DFT results

GeSi7 [P-4m2] by GFN1-xTB (tight binding) -> isotropic shear modulus μ (Hill approximation) 44.73 GPa, Hill Young's modulus E_H 113.8 GPa, c11 150.4 GPa, c12 38.24 GPa, c13 61.50 GPa
ordered Mg0.625Cd0.375S [P-42m, #111] by PET-MAD-S 1.6 (machine-learned potential) -> isotropic shear modulus μ (Hill approximation) 18.89 GPa, Hill Young's modulus E_H 51.24 GPa, configurational energy (P-4 ordering taken as zero) 1.070 meV atom⁻¹
ordered InGa0.5Al0.5S3 [Cm, #8] by SevenNet-0 (machine-learned potential) -> isotropic shear modulus μ (Hill approximation) 20.63 GPa, Hill Young's modulus E_H 54.95 GPa, Poisson's ratio (Hill) 0.332, longitudinal wave speed c_L in a polycrystal 4.534 km s⁻¹, transverse acoustic velocity v_T in polycrystalline form 2.275 km s⁻¹, θ_D from elastic constants 272.8 K
ScZrGa2 [Pmmm] by MACE-MPA-0 (machine-learned potential) -> isotropic shear modulus μ (Hill approximation) 49.81 GPa, Hill Young's modulus E_H 126.3 GPa, Poisson's ratio (Hill) 0.268, longitudinal wave speed c_L in a polycrystal 5.085 km s⁻¹, transverse acoustic velocity v_T in polycrystalline form 2.862 km s⁻¹, θ_D from elastic constants 356.4 K
ordered GaTe0.25Se0.75 [P3m1, #156] by PET-OMat-S+D3(BJ) (machine-learned potential) -> isotropic shear modulus μ (Hill approximation) 18.57 GPa, Hill Young's modulus E_H 46.27 GPa, c11 84.60 GPa, c12 24.13 GPa, c13 11.34 GPa, c33 37.00 GPa
PtCo3GeS2 [R-3m] by MACE-MPA-0 (machine-learned potential) -> isotropic shear modulus μ (Hill approximation) 36.60 GPa, Hill Young's modulus E_H 99.06 GPa, c11 151.3 GPa, c12 82.10 GPa, c13 96.35 GPa, c33 164.4 GPa
MgAl4 [R-3m] by PET-OMat-S (machine-learned potential) -> isotropic shear modulus μ (Hill approximation) 26.45 GPa, Hill Young's modulus E_H 69.78 GPa, c11 92.84 GPa, c12 46.41 GPa, c13 49.51 GPa, c33 104.5 GPa
PbMgSeTe [R3m, #160] by PET-OMat-S (machine-learned potential) -> isotropic shear modulus μ (Hill approximation) 23.32 GPa, Hill Young's modulus E_H 59.47 GPa, c11 72.98 GPa, c12 30.50 GPa, c13 29.33 GPa, c33 72.42 GPa
ordered Cu2Sb0.5As0.5 [P4mm, #99] by PET-MAD-S 1.6 (machine-learned potential) -> isotropic shear modulus μ (Hill approximation) 19.74 GPa, Hill Young's modulus E_H 55.73 GPa, c11 142.5 GPa, c12 71.32 GPa, c13 88.40 GPa, c33 176.1 GPa
AgCuSn [I4/mmm, #139] by PET-OMat-S (machine-learned potential) -> isotropic shear modulus μ (Hill approximation) 23.08 GPa, Hill Young's modulus E_H 63.32 GPa, c11 101.7 GPa, c12 71.33 GPa, c13 66.42 GPa, c33 131.6 GPa
CoPt3Si4 [Pm, #6] by PET-OMat-S (machine-learned potential) -> isotropic shear modulus μ (Hill approximation) 75.23 GPa, Hill Young's modulus E_H 198.2 GPa, Poisson's ratio (Hill) 0.318, longitudinal wave speed c_L in a polycrystal 5.076 km s⁻¹, transverse acoustic velocity v_T in polycrystalline form 2.625 km s⁻¹, θ_D from elastic constants 359.8 K
Rb3K3Au2O2 [P-4m2] by SevenNet-l3i5 (machine-learned potential) -> isotropic shear modulus μ (Hill approximation) 9.80 GPa, Hill Young's modulus E_H 24.85 GPa, c11 35.59 GPa, c12 9.16 GPa, c13 8.91 GPa, c33 35.42 GPa